formula; space group; method; energy of mixing from Ti3Co4Ag and Nb3Co4Ag in the R-3m structure [meV/atom]
monoclinic TiNb2Co4Ag; C2/m, monoclinic; PET-OMat-S (machine-learned potential); -14.15